{"compound": "Ir4CuGa3", "space_group": "I4/mmm", "system": "(100) surface, 8.5 Å film", "method": "r2SCAN", "mean nearest-neighbor separation [angstrom]": 2.540, "z_max − z_min of the slab's atomic positions [angstrom]": 6.768, "minimum nearest-neighbour distance [angstrom]": 2.504}
{"compound": "FeIr2Ni8", "space_group": "C2/m, no. 12", "system": "(110)-oriented surface, 10.3 Å thick", "method": "PBEsol", "mean nearest-neighbor separation [angstrom]": 2.430, "z_max − z_min of the slab's atomic positions [angstrom]": 9.592, "minimum nearest-neighbour distance [angstrom]": 2.365}
{"compound": "Nb2Ni", "space_group": "I4/mcm, no. 140", "system": "(101)-oriented surface, 11.4 Å thick", "method": "r2SCAN", "mean nearest-neighbor separation [angstrom]": 2.528, "z_max − z_min of the slab's atomic positions [angstrom]": 9.875, "minimum nearest-neighbour distance [angstrom]": 2.411}
{"compound": "AuBiAs", "space_group": "P213", "system": "(001) surface, 6.6 Å film", "method": "r2SCAN", "mean nearest-neighbor separation [angstrom]": 2.636, "z_max − z_min of the slab's atomic positions [angstrom]": 5.425, "minimum nearest-neighbour distance [angstrom]": 2.565}
{"compound": "NbS6SnW", "space_group": "Cm, no. 8", "system": "nanosheet, 2L", "method": "r2SCAN+D3(BJ)", "mean nearest-neighbor separation [angstrom]": 2.459, "vertical height h between the lowest and highest atoms [angstrom]": 9.349, "average spacing between neighboring layers [angstrom]": 6.117}
{"compound": "CoGa2", "space_group": "Cmcm, no. 63", "system": "(001)-oriented surface, 22.4 Å thick", "method": "r2SCAN", "mean nearest-neighbor separation [angstrom]": 2.410, "z_max − z_min of the slab's atomic positions [angstrom]": 20.57, "minimum nearest-neighbour distance [angstrom]": 2.301}
{"compound": "Mg2HfGa5", "space_group": "I4/mmm", "system": "(100) surface, 6.0 Å film", "method": "r2SCAN", "mean nearest-neighbor separation [angstrom]": 2.877, "z_max − z_min of the slab's atomic positions [angstrom]": 4.628, "minimum nearest-neighbour distance [angstrom]": 2.756}
{"compound": "Y2PTe", "space_group": "P63/mmc", "system": "(11-20) surface, 4.1 Å film", "method": "r2SCAN", "mean nearest-neighbor separation [angstrom]": 2.756, "z_max − z_min of the slab's atomic positions [angstrom]": 3.096, "minimum nearest-neighbour distance [angstrom]": 2.661}
{"compound": "BaCu2Si2Sr", "space_group": "P-3m1, no. 164", "system": "(11-20)-oriented surface, 4.1 Å thick", "method": "r2SCAN", "mean nearest-neighbor separation [angstrom]": 2.550, "z_max − z_min of the slab's atomic positions [angstrom]": 2.593, "minimum nearest-neighbour distance [angstrom]": 2.171}
{"compound": "BGa3InP5", "space_group": "R3m, no. 160", "system": "(11-20)-oriented surface, 3.8 Å thick", "method": "HSE06", "mean nearest-neighbor separation [angstrom]": 2.189, "z_max − z_min of the slab's atomic positions [angstrom]": 2.825, "minimum nearest-neighbour distance [angstrom]": 1.871}
{"compound": "Nb8Sn", "space_group": "I4/mmm, no. 139", "system": "(110)-oriented surface, 13.9 Å thick", "method": "r2SCAN", "mean nearest-neighbor separation [angstrom]": 2.798, "z_max − z_min of the slab's atomic positions [angstrom]": 11.82, "minimum nearest-neighbour distance [angstrom]": 2.735}
{"compound": "Y2Sb", "space_group": "P4/nmm", "system": "(100) surface, 11.0 Å film", "method": "r2SCAN", "mean nearest-neighbor separation [angstrom]": 3.146, "z_max − z_min of the slab's atomic positions [angstrom]": 9.522, "minimum nearest-neighbour distance [angstrom]": 3.093}
{"compound": "CdClI", "space_group": "P21/m, no. 11", "system": "nanosheet, 1 monolayer", "method": "HSE06+D3", "mean nearest-neighbor separation [angstrom]": 2.743, "vertical height h between the lowest and highest atoms [angstrom]": 3.600, "unit-cell edge length a [angstrom]": 4.119, "unit cell dimension b [angstrom]": 6.941}
{"compound": "Ba3PoSe2", "space_group": "P-3m1, no. 164", "system": "(10-10)-oriented surface, 12.3 Å thick", "method": "HSE06", "mean nearest-neighbor separation [angstrom]": 3.151, "z_max − z_min of the slab's atomic positions [angstrom]": 10.55, "minimum nearest-neighbour distance [angstrom]": 3.032}
{"compound": "avogadrite (KBF4)", "space_group": "Pnma", "system": "(001) surface, 10.5 Å film", "method": "HSE06", "mean nearest-neighbor separation [angstrom]": 1.621, "z_max − z_min of the slab's atomic positions [angstrom]": 9.857, "minimum nearest-neighbour distance [angstrom]": 1.372}
{"compound": "GeNbPt", "space_group": "P-6m2, no. 187", "system": "(11-20)-oriented surface, 10.8 Å thick", "method": "r2SCAN", "mean nearest-neighbor separation [angstrom]": 2.590, "z_max − z_min of the slab's atomic positions [angstrom]": 8.980, "minimum nearest-neighbour distance [angstrom]": 2.459}
{"compound": "Ga6NZr10", "space_group": "P-31m, no. 162", "system": "(10-11)-oriented surface, 8.7 Å thick", "method": "r2SCAN", "mean nearest-neighbor separation [angstrom]": 2.555, "z_max − z_min of the slab's atomic positions [angstrom]": 7.938, "minimum nearest-neighbour distance [angstrom]": 2.139}
{"compound": "AuCuGa2O4", "space_group": "P-6m2, no. 187", "system": "(11-20)-oriented surface, 7.5 Å thick", "method": "r2SCAN", "mean nearest-neighbor separation [angstrom]": 1.901, "z_max − z_min of the slab's atomic positions [angstrom]": 6.072, "minimum nearest-neighbour distance [angstrom]": 1.831}
{"compound": "CoPt2Ni3", "space_group": "Cm", "system": "(010) surface, 5.3 Å film", "method": "r2SCAN", "mean nearest-neighbor separation [angstrom]": 2.423}
{"compound": "BiLa3NP", "space_group": "P21/m, no. 11", "system": "(010)-oriented surface, 6.5 Å thick", "method": "r2SCAN", "mean nearest-neighbor separation [angstrom]": 2.566, "z_max − z_min of the slab's atomic positions [angstrom]": 4.554, "minimum nearest-neighbour distance [angstrom]": 2.136}
{"compound": "TiAgAl2", "space_group": "I-4m2", "system": "(100) surface, 7.8 Å film", "method": "r2SCAN", "mean nearest-neighbor separation [angstrom]": 2.726, "z_max − z_min of the slab's atomic positions [angstrom]": 5.888, "minimum nearest-neighbour distance [angstrom]": 2.688}
{"compound": "Be2HgSe4Zn", "space_group": "Cm, no. 8", "system": "(010)-oriented surface, 3.9 Å thick", "method": "HSE06", "mean nearest-neighbor separation [angstrom]": 2.232, "z_max − z_min of the slab's atomic positions [angstrom]": 2.620, "minimum nearest-neighbour distance [angstrom]": 2.134}
{"compound": "Ni4Sn2Sr", "system": "(101) slab, approximately 8 Å thick, with Cu on the outermost Ni sites", "method": "PBEsol", "mean nearest-neighbor separation [angstrom]": 2.528, "vertical height h between the lowest and highest atoms [angstrom]": 7.634, "nearest-neighbor distance between a substituted site and the rest of the film [angstrom]": 2.326}
{"compound": "Ti3GaC", "space_group": "C2/m", "system": "(110) surface, 11.8 Å film", "method": "r2SCAN", "mean nearest-neighbor separation [angstrom]": 2.142, "z_max − z_min of the slab's atomic positions [angstrom]": 11.00, "minimum nearest-neighbour distance [angstrom]": 1.965}